First-principles data

At the rev-vdW-DF2 level, solid Rh(C6H8)(C5H4Me) (C6H8 has SMILES C1=CCCC=C1) (molecular crystal, space group P21/c, Z = 4 in the primitive cell, hypothetical structure based on the Ir analogue) shows a wavenumber of the lowest-lying optical phonon at the Brillouin zone center of 20 cm⁻¹.